Formula	System	Functional	Remark	Surface-normal KE of AlF2 at 57.02 fs [eV]	Surface-normal KE of AlF2 at 69.46 fs [eV]	Surface-normal KE of AlF2 at 80.54 fs [eV]	Surface-normal KE of AlF2 at 95.97 fs [eV]	Surface-normal KE of AlF2 at 110.27 fs [eV]	Surface-normal KE of AlF2 at 124.94 fs [eV]
rearranged form of amorphous Al2O3 with F	recoil ejection of AlF2 from the surface, kick along the outward normal to the group AlF2 as a whole with ligands that it shared with its neighbours, which has 4 Al-O and 2 F-Al bonds to the surface and whose Al lies 2.99 Å below the highest atom, 1.11 nm² cell at 0 K, one trajectory after a recoil of 22.45 eV	r2SCAN molecular dynamics	a learned potential made the glass	7.24	5.68	4.76	4.04	3.74	3.58